DFT results

Crystal, Case, Functional, Remark, Result
Al(acac)Cl2 adsorbed on Al/Ni-terminated NiAl(110), acac: acetylacetonate, rev-vdW-DF2, -, "shortest Al-Ni distance (adsorbate Al, surface Ni) 2.34 Å; minimum Al-Al bond length between adsorbate and surface 3.08 Å; shortest O-Al distance (adsorbate O, surface Al) 1.98 Å; shortest Cl-Al distance (adsorbate Cl, surface Al) 2.34 Å; longest intra-adsorbate C-C bond length 1.50 Å; maximum Al–O bond distance in the adsorbate 2.06 Å"
Me2AlCl on bare Ni(100), "coverage 1.04 per nm², intact", rev-vdW-DF2, "at best metastable, as a reacted form is lower in r2SCAN+rVV10", shortest adsorbate–surface Al–Ni distance 2.36 Å